Simulation summary

r²SCAN+rVV10 gives hydroxylated monoclinic HfO2(001), with 7.6 bridging OH per nm², after replacing 0.9 OH per nm² by Cl (1.05 nm² cell) (remark: from a provisional projection) an ICOHP(Cl-Hf), mean for added Cl bonded to 2 Hf of -3.02 eV and an average covalent bond order ICOBI between Cl and Hf for newly added Cl bonded to 2 Hf of 0.45.

HSE06 on r²SCAN geometries predicts that an O atom (bonded to 2 In, 1 Ga and 1 Zn; 3.90 Å from the defect) at interstitial H (charge -1; as H on metal; nearest metals In at 1.8 Å, In at 2.5 Å, In at 2.9 Å, Zn at 3.3 Å and Zn at 3.5 Å) in amorphous mixed oxide of indium, gallium and zinc in the atomic proportions 4:1:1 (remark: such values missed their lab check; a learned potential made the glass; usually not the lowest form at this charge; includes a lasting rearrangement of the glass) has a nuclear quadrupole coupling constant C_Q of ¹⁷O of -2.15 MHz.

transition-state theory on RPBE//r²SCAN+rVV10 predicts that the etch step (*O)2SiCl2 + HCl(g) + H2O(g) → (*O)SiCl3 + *OH + H2O(g) (HCl breaking the Si-O back bond, with H2O as the proton's relay; once the site has reacted with 1 HCl) on amorphous SiO2 with 4.1 OH per nm² (at the Si that starts bonded to O at 1.60, O at 1.61, Cl at 2.02 and Cl at 2.04 Å, whose 1.61 Å bond breaks, 1.45 nm² cell) (remark: r2SCAN+rVV10 missed its lab check on barriers; one patch of a glass that a learned potential made; one site of one small amorphous model; the products lie above the transition state; the surface is metastable, as it has a lower form) has a base-10 logarithm of the first-order rate constant in s⁻¹ for reaction of the adsorbed reactant at 25 °C of -9.5, a base-10 logarithm of the first-order rate constant in s⁻¹ for reaction of the adsorbed reactant at 250 °C of -0.4 and a base-10 logarithm of the first-order rate constant in s⁻¹ for reaction of the adsorbed reactant at 600 °C of 4.4.

RPBE gives the Ru vacancy on Ru/Si-terminated CsCl-type RuSi(211) (ideal cut) (remark: not checked against measurements; this ideal face wouldn't be stable in equilibrium) an effective formation energy E_f,eff at T = 300 °C, referenced to the stoichiometric bulk of -0.46 eV.

B3LYP-D4/C-PCM predicts that the second transition state in the aqueous cleavage of the Ge-O bond of GeCl(OH)2-OGeH3 (a cluster model of GeO2) by F⁻ (3 further explicit waters, etchant at 1 mol/L, associative path; at this point: Ge-O forms) has a Ge–O(leaving group) distance of 1.819 Å, a magnitude of the imaginary frequency ν‡ of 75 cm^-1, a Ge-O distance (forming bond) of 2.722 Å and a bond angle between the attacking and departing groups of 77 °.

r²SCAN on HSE06 geometries gives the vacancy–H complex (V_O–H_i) in hexagonal lanthanum(III) oxide (charge -2, spin 3/2, on the O site with 4 La at a mean 2.39 Å, about C3v symmetry, nucleus: O with 4 La at 2.34 to 2.44 Å, 4.62 Å from the atom with the most spin, mean of 3 alike) (remark: the ground state is unsure; in a test radical the isotropic part was over 25% off the all-electron value) a ¹⁷O Fermi contact term of -0.83 MHz and an A_dip(¹⁷O) (A∥ = A_iso + 2A_dip) of -0.66 MHz.

PBE0-D3(BJ)//ωB97X-D3(BJ) gives the electron-impact fragmentation of CuHCl gas into the cation CuCl⁺ and the atomic anion H⁻ (remark: not checked against measurements) a thermodynamic threshold energy at 0 K of 10.84 eV.

HSE06 ΔSCF on r²SCAN+rVV10 geometries predicts that a Cl atom (bonded to Mo, and to Al of the surface) of intact adsorbed MoO2Cl2 on bare AlN (10-10) substrate (adsorbed at an areal density of 1.08/nm²) (remark: its lab check passed, but had no case like this; partly dissociated, with a bond stretched by over 18%; at best metastable, as a reacted form is lower) has a Cl 2p3/2 BE (vs. E_vac of the adsorbate-free surface, one-point calibration to experiment) of 204.20 eV.

B2GP-PLYP-D3(BJ)//ωB97X-D3(BJ) gives the gas-phase dissociative electron attachment e⁻ + AlMe2(StBu) → AlMe2⁻ + StBu (remark: not checked against measurements) a thermodynamic threshold energy at 0 K of 3.15 eV.

r²SCAN+rVV10//rev-vdW-DF2 gives Rh(chd) adsorbed on Rh(111) (chd: 1,3-cyclohexadiene) (remark: the same calculation in rev-vdW-DF2 missed its lab check; the slab's lower magnetic state isn't used) an E_f [reference phases: Rh(s), CH4(g), H2(g)] of 6.17 eV.

B2GP-PLYP-D3(BJ)//ωB97X-D3(BJ) predicts that the gas-phase dissociative ionization e⁻ + GeCl2(PMe3) → GeCl2 + PMe3⁺ + 2 e⁻ (remark: not checked against measurements) has a thermodynamic threshold energy at 0 K of 8.90 eV.

HSE06 (partly with r²SCAN force constants) + T-matrix and Boltzmann transport gives N incorporated on the C sublattice (NC) in 4H-carborundum (4H, hex. C site, net charge +1, 1E+20 defects/cc, excl. free-carrier scattering) (remark: the same calculation in r2SCAN missed its lab check on dopants that give free carriers; the defect's scattering is probably a little low) a κL (⊥ c, 300 K) of 487 W m-1 K-1 and a lattice contribution to the thermal conductivity in the c direction at 300 K of 392 W m-1 K-1.

harmonic transition-state theory on r²SCAN+rVV10//rev-vdW-DF2 gives the reaction NbF5* + Si* → NbF4* + SiF* on Si-terminated NbSi2(10-12) (remark: the same calculation in rev-vdW-DF2 missed its lab check on barriers) a 200 °C forward rate constant per site at unit coverages, log10(k/s⁻¹) of 4.2, a 300 °C forward rate constant per site at unit coverages, log10(k/s⁻¹) of 5.7, a 400 °C forward rate constant per site at unit coverages, log10(k/s⁻¹) of 6.8 and a common logarithm of the rate constant of the back reaction in s⁻¹ per site, at 300 °C and unit coverages of -3.6.

ωB97M-V/SMD//B3LYP-D4 predicts that the second transition state in the aqueous cleavage of the Hf-O bond of Hf(OH)3-OY(OH)2(H2O) (a cluster model of doped or mixed HfO2) by HF with H3O⁺ (3 further explicit waters, etchant at 1 mol/L, its parts already together, a path on which the metal first binds the new group; at this point: 2 H transfers) has a Wiberg bond order between the central Hf and the leaving O of 0.22, an intrinsic atomic orbital (IAO) charge on the Hf center of 1.79 e and an IAO charge on the leaving O of -0.69 e.

HSE06 on r²SCAN geometries predicts that an O atom (bonded to 1 In, 1 Ga and 1 Zn; to 2 Ga and 1 Zn without the defect; 1.90 Å from the defect) at an O vacancy (charge +2; the missing O was bonded to 1 In, 1 Ga and 2 Zn; nearest metals Zn at 2.1 Å, In at 2.2 Å, Zn at 2.3 Å, Ga at 2.6 Å and Ga at 3.6 Å) in a-InGaZnO4 (cooling rate 3 K/ps) (remark: such values missed their lab check; a learned potential made the glass; includes a lasting rearrangement of the glass) has a nuclear quadrupole coupling constant C_Q of ¹⁷O of 6.20 MHz.

harmonic transition-state theory on optB88-vdW//rev-vdW-DF2 predicts that the reaction Ru(Me-amd)(CO)* → Ru(CO)* + Me-amd* on Al-terminated RuAl(100) (Me-amd: N,N'-dimethylacetamidinate) (remark: the same calculation in rev-vdW-DF2 missed its lab check on barriers; a lower minimum than the products' lies just after the saddle) has a common logarithm of the rate constant of the back reaction in s⁻¹ per site, at 300 °C and unit coverages of 5.2.

LDA predicts that P42/nmc tetragonal HfO2:(Al,F), Al on 6.25% of cation sites, F on 3.12% of anion sites (relaxed lattice parameters and positions (zero stress), one Hf30Al2O62F2 SQS, no configurational averaging) (remark: the same calculation in r2SCAN+rVV10 missed its lab check) has an energy relative to the polar orthorhombic Pca2_1 phase of 32.7 meV per formula unit.

r²SCAN+rVV10 gives the reaction [C4H10O3Si]H* + MoCl5 → [C4H10O3Si]MoCl4* + HCl at a full inhibitor layer of butyltrihydroxysilane (bound by Si(nBu)(OH)3 → SiC4H11O3* + ½ H2; 5.4 per nm²), less one molecule per cell, on clean W(110) (1.48 nm² supercell) (remark: not checked against measurements; an unconfirmed saddle; the reference layer relaxed to a lower form) a saddle-point energy relative to the isolated reactants of -1.65 eV.

rev-vdW-DF2 predicts that an ordered monolayer of the amine C10H6F17N (R-NH2 → RNH2*, R = 1H,1H,2H,2H-perfluorodecyl) on bare Cu(111) (3.64 molecules per nm², 2 per cell) (remark: this kind of calculation missed its lab check) has a film thickness from the topmost atom of the uncoated substrate to the topmost atom of the monolayer, ignoring hydrogen of 14.4 Å.

r²SCAN+rVV10 predicts that the reaction [C5H7O2]* + MoOF4 → F* + [C5H7O2]MoOF3* at a full inhibitor layer of acetylacetone (enol) (bound by Hacac → C5H7O2* + ½ H2; 3.4 per nm²) on bare TiN(100) (1.78 nm² cell) has a reacting Mo–O bond distance at the saddle point of 2.14 Å, a reacting F–Ti bond distance at the saddle point of 1.84 Å and a reacting Mo–F bond distance at the saddle point of 2.85 Å.

rev-vdW-DF2 gives HCHO adsorbed on the Al/Ir termination of IrAl(110) (remark: this method missed its lab check on binding energies) an adsorption free energy in the harmonic approximation at 200 °C and 10 Pa of -0.01 eV, an adsorption free energy in the harmonic approximation at 300 °C and 10 Pa of 0.26 eV and an adsorption free energy in the harmonic approximation at 400 °C and 10 Pa of 0.52 eV.

r²SCAN+rVV10 on rev-vdW-DF2 geometries gives an ordered monolayer of the thiol C2H6S (R-SH → RS* + ½ H2, R = ethyl) on clean Ru(0001) (molecular coverage 5.29 nm⁻², 1 per periodic cell) (remark: this kind of calculation missed its lab check; such changes were mostly too negative) a ΔWF upon coating of -2.47 eV.

a mean-field microkinetic model on RPBE//rev-vdW-DF2 (worse than guessing on published processes) predicts that Ir thermal ALD on Ir(111) with Ir(Me-amd)(CO)2 precursor and HCOOH co-reactant (doses: 10 Pa for 2 s then 100 Pa for 10 s, with 5 s purges, Me-amd: N,N'-dimethylacetamidinate) (remark: this model missed its lab check; the model has no sink for the precursor's carbon, so any that stays limits growth; self-limited growth, with solid C favoured; growth that counts as self-limited may still rise with the dose) has a net per-cycle Ir growth at 400 °C of 0.30 atoms/nm².

r2SCAN gives an K atom inserted into amorphous SrTiO3 (charge q = +1, average of all cells) (remark: not checked against measurements; a learned potential made the glass; a lower path may be missing) an overall barrier to travel 10 Å from the most stable position of 2.23 eV.

r2SCAN gives C-doped Σ5 (001) twist grain boundary in bcc Mo (areal solute density 1/0.99 nm⁻²) (remark: only its sign was checked against measurements) a Rice-Wang change in cleavage work per impurity atom (negative when embrittling), impurity left in place on cleavage of 0.23 eV and a change in ideal work of separation per area, solute remaining where cleavage leaves it of 0.04 J/m^2.

r²SCAN+rVV10 gives the reaction BH3(g) → BH2* + H* (dissociative adsorption) at neighbouring atoms of two dimers in one row (bare Si and bare Si) on hydrogen-passivated (2×1) reconstruction of the silicon (001) surface, outside the reaction site (2.36 nm² surface cell) (remark: not checked against measurements) a reaction energy ΔE, separated reactants → product of -2.38 eV.

ωB97M-V//ωB97X-D3(BJ) predicts that the splitting of a free MoOF4 molecule into neutral MoF4 and O fragments (remark: not checked against measurements; unsure, as CCSD(T) disagrees) has a bond strength (BDE, 0 K) of 5.57 eV.

HSE06 predicts that near-interface W_Ga plus H in an a-SiO2/a-InGaZnO4 stack (in the amorphous InGaZnO4, 6.1 Å away from interface 1) (remark: one site in one model; the passivant doesn't stay bonded at the defect) has a M_tot (spin) for charge state +4 of 0.00 μB.

PBEsol ΔSCF on r²SCAN+rVV10 geometries predicts that a surface Y atom (bonded to 3 O and 3 F; 1.3 Å below the surface's top heavy atom) of bixbyite Y2O3(111) fluorinated to 3.1 bridge-bonded F atoms nm⁻² (remark: its lab check passed, but had no case like this; less sure for a transition metal in a compound) has a XPS chemical shift of Y 3d5/2 from the substrate component of 1.03 eV.

rev-vdW-DF2 predicts that Ir(CO)(a) → Ir(a) + CO(a) on the Si-terminated IrSi(011) slab (bulk axes b < a < c) (remark: this method puts whole depositions too far uphill) has an energy change of the surface reaction, each species adsorbed on its own of 0.98 eV.

CCSD(T)//PBE0-D3(BJ) predicts that the gas-phase reaction [Cu(Me-amd)]2 → 2 Cu(Me-amd) (Me-amd: N,N'-dimethylacetamidinato) (remark: not checked against measurements) has a ΔH_298K of dissociation of 439.9 kJ mol⁻¹.

optB88-vdW//rev-vdW-DF2 predicts that cubic nickel monoaluminide(211) surface [Pm-3m, no. 221] (remark: not checked against measurements) has a surface formation energy of 1.9 J/m^2.